Simulation summary

| Formula | Symmetry | Case | Method | Result |
|---|---|---|---|---|
| Li2Sn2C3 | #160 | at 2 GPa | PBE+D3 | DOS near EF (about ±0.2 eV) 0.331 states/eV per atom |
| ReTe2 | #194 | - | LDA | DOS near EF (about ±0.2 eV) 0.854 states/eV per atom |
| HfTiW2Mo2 | #44 | ε_biax = -2% in the (001) plane | WC | DOS near EF (about ±0.2 eV) 0.493 states/eV per atom; elastic strain energy 13.19 meV atom⁻¹; mean in-plane stress σ∥ (positive = tensile) -6.185 GPa |
| Ta4VN5 | #187 | ε_biax = -1.6% in the (0001) plane | r2SCAN | DOS near EF (about ±0.2 eV) 0.041 states/eV per atom; elastic strain energy 14.37 meV atom⁻¹; mean in-plane stress σ∥ (positive = tensile) -13.88 GPa |
| PtPb2 | #164 | cell parameters taken from PtSb2 | PBE+D3(BJ) | DOS near EF (about ±0.2 eV) 0.453 states/eV per atom; avg. Fermi velocity vF 11.58 10⁵ m/s; C11 125.0 GPa; C12 80.85 GPa; C13 118.2 GPa; C33 122.4 GPa |
| Au3Ag2In2Sn3 | Pm | at 6 GPa | WC | DOS near EF (about ±0.2 eV) 0.355 states/eV per atom |
| CuZn | #166 | - | r2SCAN+rVV10 | DOS near EF (about ±0.2 eV) 0.259 states/eV per atom; avg. Fermi velocity vF 12.10 10⁵ m/s |
| NiCu2Al | Cmmm | - | r2SCAN | DOS near EF (about ±0.2 eV) 0.474 states/eV per atom; avg. Fermi velocity vF 5.157 10⁵ m/s |